Calculated properties

Crystal & Space group & Functional & N(E) within ~0.2 eV of EF [states/eV per atom] & Average electron speed at the Fermi level [10⁵ m/s] \\
\hline
tetragonal Au2AgIn & #123 & WC & 0.354 & 10.10 \\